formula	symmetry	functional	average DOS within approximately ±0.2 eV of the Fermi level [states/eV per atom]	⟨vF⟩ [10⁵ m/s]	G_VRH [GPa]	Young's modulus (Voigt–Reuss–Hill average) [GPa]	elastic modulus C11 [GPa]	elastic modulus C12 [GPa]
TiPtPdZn	I4̄m2	DFT (PBEsol)	0.622	1.714	71.98	192.6	241.9	182.8